Simulation summary

1. atomic Ru adsorbed on Ru(0001) precovered with 9.8 NH per nm², 1.02 nm² cell: rev-vdW-DF2 q_Bader(ads) 0.41 e, change in surface work function after adsorption 0.25 eV, highest unscaled harmonic adsorbate frequency ω_max 256 cm-1
2. SiH3 adsorbed on the Mo(321) surface: rev-vdW-DF2 q_Bader(ads) -0.60 e, ΔΦ_ads at an area of 1.11 nm² per adsorbate 0.08 eV, highest unscaled harmonic adsorbate frequency ω_max 2054 cm-1